Computed values

WCo7 in Fm-3m | rVV10 | net magnetic moment μ: 1.01 μ_B/atom
NbMoAl6 in P4/mmm | DFT-PBEsol | incompressibility: 140 GPa
IrCuZn6 in Pmm2, No. 25 | MACE-MPA-0 (machine-learned potential) | VRH shear modulus G: 38.12 GPa | Hill Young's modulus EH: 102.3 GPa | Hill-averaged Poisson ratio: 0.342 | longitudinal acoustic velocity (polycrystalline average): 4.054 km/s | polycrystalline transverse sound velocity: 1.988 km/s | Debye temperature from elastic wave velocities: 276.1 K
C7H9NO2S in P1, at 2 GPa | SCAN+rVV10 (remark: doubtful) | CBM effective mass: 1.84 mₑ
FeCo2Ni in I-4m2, No. 119, (001)-plane biaxial strain: +0.8% | DFT (r2SCAN) | near-Fermi-level density of states (DOS, window half-width ≈ 0.2 eV): 0.698 states/eV per atom | average electron speed at the Fermi level: 3.975 10⁵ m/s | spin polarization around the Fermi energy: -62.37 % | maximum site-projected spin moment: 2.958 μB | orbital moment m_orb of the most strongly magnetic element: 0.053 μB | total energy per atom referenced to zero strain: 0.473 meV/atom
Ca2Al3GaB4O14 in R3, No. 146 | hybrid DFT (HSE06) | theoretical lowest direct band-gap energy E_dir: 6.362 eV
NbZr3Se6Te2 in P3m1, No. 156 | DFT (LDA) (remark: doubtful: it includes the strain energy of another functional's geometry) | formation energy per atom: -0.98 eV per atom
YCO in C2/m, No. 12 | hybrid DFT (HSE06) | theoretical lowest direct band-gap energy E_dir: 4.317 eV